Cd3ZnO4 in Pmn21, no. 31 was studied in r2SCAN meta-GGA, where its vibrational free energy at 50 K equals 49 meV/atom, its vibrational free energy at 100 K equals 46 meV/atom, its vibrational free energy at 200 K equals 30 meV/atom, its vibrational free energy at 298 K equals 6 meV/atom, its vibrational free energy at 600 K equals -107 meV/atom and its vibrational free energy at 1000 K equals -314 meV/atom.
MgP2 in Cmce was studied in r2SCAN meta-GGA, where its vibrational free energy at 50 K equals 47 meV/atom, its vibrational free energy at 100 K equals 45 meV/atom, its vibrational free energy at 200 K equals 33 meV/atom, its vibrational free energy at 298 K equals 12 meV/atom, its vibrational free energy at 600 K equals -92 meV/atom and its vibrational free energy at 1000 K equals -289 meV/atom.
Within r2SCAN+rVV10, As2P in C2/m, no. 12 is found to have a vibrational free energy at 50 K of 37 meV/atom, a vibrational free energy at 100 K of 33 meV/atom, a vibrational free energy at 200 K of 15 meV/atom, a vibrational free energy at 298 K of -13 meV/atom, a vibrational free energy at 600 K of -141 meV/atom and a vibrational free energy at 1000 K of -370 meV/atom.
Within r2SCAN meta-GGA, Li3GaSiO5 in Pna21, no. 33 is found to have a vibrational free energy at 50 K of 85 meV/atom, a vibrational free energy at 100 K of 84 meV/atom, a vibrational free energy at 200 K of 79 meV/atom, a vibrational free energy at 298 K of 67 meV/atom, a vibrational free energy at 600 K of 0.0 meV/atom and a vibrational free energy at 1000 K of -143 meV/atom.